Simulation summary

compound & system & theory & remark & nuclear quadrupole coupling constant C_Q of ¹⁷O [MHz] \\
\hline
amorphous InGaZnO4 (cooled at 270 K/ps) & O atom (bonded to 3 In and 1 Zn; 3.47 Å from the defect) at an O vacancy holding one H (charge -1; as H on metal; the missing O was bonded to 2 In and 2 Zn; nearest metals Zn at 1.8 Å, In at 2.1 Å, Zn at 2.1 Å, In at 2.4 Å and Ga at 3.3 Å) & HSE06 on r2SCAN geometries & such values missed their lab check; a learned potential made the glass; it may ionize in a larger cell; metals trap two of the electrons, and in HSE06 such forms are almost never as stable as charge +1 & 3.91 \\